Computed values

α-Al2O3 (space group R-3c), interstitial Cu, charge +2, spin 1/2, about Ci symmetry, nucleus: Al with 6 O at 1.82 to 2.08 Å, 2.84 Å from the atom with the most spin, mean of 2 alike by r2SCAN on HSE06 geometries -> aluminum-27 nuclear quadrupole coupling eQV_zz/h -2.70 MHz, spin-up minus spin-down electron count in the atom's Voronoi cell 0.000 electrons
aluminium nitride (AlN), H_i-Va_Al associate, charge -1, spin 1/2, about Cs symmetry, nucleus: Al with 4 N at 1.89 to 1.91 Å, 2.8 Å from the atom with the most spin by r2SCAN on HSE06 geometries -> aluminum-27 nuclear quadrupole coupling eQV_zz/h 2.44 MHz, spin-up minus spin-down electron count in the atom's Voronoi cell -0.002 electrons